Simulation summary

Sc6PtTe2 [P31m], neutral Pt-on-Te antisite, 27-atom cell, from the pure elements by GGA-PBEsol → formation energy E<sub>f</sub> 0.80 eV
tetragonal In<sub>2</sub>Pd<sub>5</sub>Sc [#139], neutral antisite scandium on the indium sublattice, 32-site supercell, all Δμ = 0 relative to the elemental phases by r2SCAN+SOC → formation energy E<sub>f</sub> -1.13 eV
hexagonal Zn<sub>5</sub>Ag [#189], neutral zinc vacancy (next to 2 Ag and 10 Zn), 36-atom supercell, Zn-rich conditions by r²SCAN (remark: doubtful) → formation energy E<sub>f</sub> 0.27 eV
triclinic SnPb<sub>3</sub>S<sub>4</sub> [#2], neutral sulfur vacancy (next to 4 Pb and 2 Sn), 32-site supercell, all Δμ = 0 relative to the elemental phases by PET-OMAD-S (machine-learned potential) → formation energy E<sub>f</sub> 2.01 eV
Sc4CSb2 [I4/mmm], neutral H interstitial, 35-atom cell, from the pure elements by LDA (remark: doubtful: it includes the strain energy of another functional's geometry) → formation energy E<sub>f</sub> -0.04 eV
Sn<sub>4</sub>HfS<sub>9</sub>Se, neutral sulfur vacancy (site 2 of 9) in a sheet, 30-site supercell, all Δμ = 0 relative to the elemental phases by r2SCAN+SOC (remark: doubtful: it includes the strain energy of another functional's geometry) → formation energy E<sub>f</sub> 1.97 eV
orthorhombic ordered In<sub>0.25</sub>Al<sub>0.75</sub>N [#38], neutral nitrogen vacancy (next to 3 Al and 1 In), 32-site supercell, all Δμ = 0 relative to the elemental phases by GGA-PBEsol → formation energy E<sub>f</sub> 3.93 eV
tetragonal In<sub>5</sub>CuY [#123], neutral antisite indium on the yttrium sublattice, 28-site supercell, all Δμ = 0 relative to the elemental phases by N12 (remark: doubtful: it includes the strain energy of another functional's geometry) → formation energy E<sub>f</sub> 2.20 eV
orthorhombic MoNbTa<sub>2</sub>B<sub>4</sub> [#38], neutral helium interstitial, 24-site supercell, all Δμ = 0 relative to the elemental phases by r²SCAN → formation energy E<sub>f</sub> 6.17 eV
tetragonal Ga<sub>4</sub>Pd<sub>3</sub>Ba [#123], neutral barium self-interstitial, 32-site supercell, all Δμ = 0 relative to the elemental phases by optB88-vdW (remark: doubtful: it includes the strain energy of another functional's geometry) → formation energy E<sub>f</sub> 2.99 eV
monoclinic SnGe<sub>11</sub> [#6], neutral germanium vacancy (site 5 of 11), 24-atom supercell, Sn-rich conditions by PET-OMAD-S (machine-learned potential) → formation energy E<sub>f</sub> 2.31 eV
Ga3AlP3As [Pmm2], neutral Ga vacancy (site 2 of 3), 32-atom cell, from the pure elements by LDA (remark: doubtful: it includes the strain energy of another functional's geometry) → formation energy E<sub>f</sub> 4.51 eV